Simulation summary

At the r2SCAN+rVV10 level, a gain peak (mostly the antisymmetric N-C stretch of CH2 bonded to C and N; the lower in wavenumber of 2 such) in the infrared difference spectrum (after less before, reacting groups only, field normal to the surface, 20 cm-1 line width) of the step O-H* + Hf(NEt2)4 → O-Hf(NEt2)3* + HNEt2 on (101)-oriented alpha-cristobalite SiO2 with 4.9 Q3 Si-OH surface sites per nm² (lateral cell size 1.6 nm²) (remark: such values missed their lab check in r2SCAN+rVV10; the product may have lower forms) shows a harmonic frequency of 1144 cm⁻¹.